Computed values

[PBE] monoclinic Zn2Mg2H5F3 (Cm) (remark: doubtful: the cell and its end members may not have kept one structure): energy of mixing from MgZnF4 and MgZnH4 in the P-421m structure = -2.732 meV/atom